Calculations on InMgNSc2 (P4/mmm, #123) with HSE06 yield a mean density of states in a window of roughly ±0.2 eV centred on EF of 0.087 states/eV per atom.